Computed values

1. MgPb2SSe2 (space group Imm2): HSE06 formation energy -0.82 eV per atom
2. GaLaSiY (space group F-43m): PET-OMAD-S (machine-learned potential) (remark: without LO-TO splitting) top zone-centre optical mode 218 cm⁻¹
3. Ta3W (space group Immm): r²SCAN+D3(BJ)-ATM mean atomic volume 17.3 A^3/atom
4. ordered PbS0.5Se0.5 (space group C2/m), (001) plane strained biaxially by -1%: HSE12s mean atomic volume 27.5 A^3/atom